Compound  Case  Method  Remark  Result
α-cristobalite SiO2(101) surface with 4.9 single silanol groups per nm²  band of the Si-O stretch of OH bonded to Ga and Si (mixed with the Si-O stretch of OH bonded to Hf and Si; one mode per cell) at the reacting site after the step Ga-O-H* + HfCl4 → Ga-O-HfCl3* + HCl (earlier: GaMe3 binds at O-H and loses Me as CH4, then H2O replaces the grafted group's Me with OH, releasing CH4 (twice)), 1.6 nm² cell  r2SCAN+rVV10  such values missed their lab check in r2SCAN+rVV10; the product may have lower forms  ν̃_harm 819 cm-1
monoclinic HfO2(001) surface after amination, with 3.8 bridging NH2 per nm² and 3.8 bridging OH per nm²  band of the bend of OH bonded to two Hf and Mo (the lower in wavenumber of 2 such; 2 modes per cell) at the reacting site after the step N-H* + MoO2Cl2 → N-MoO2Cl* + HCl, 1.1 nm² cell  r2SCAN+rVV10  such values missed their lab check in r2SCAN+rVV10; the product may have lower forms; less sure, as it couples to atoms that were held  intensity-weighted ⟨ν̃_harm⟩ 595 cm-1